compound, case, functional, remark, E_ads of the unreacted molecule (negative = bound) [eV], reaction energy from separated reactants to separated products [eV], "energy of the adsorbed products relative to the separated reactants, before desorption [eV]", desorption energy of the gaseous product [eV]
"OH-terminated α-cristobalite SiO2(101), 4.9 single SiOH/nm²", "reaction O-SnCl* + Sb(SiMe3)3 → O-Sn(Sb(SiMe3)2)* + SiMe3Cl (ligand swap with a co-reactant; following O-H* + SnCl2 → O-SnCl* + HCl; the grafted Sn is bonded to one O and one OH of the surface), 1.63 nm² surface cell", RPBE//r2SCAN+rVV10, not checked against measurements, 0.02, 0.14, 0.63, -0.49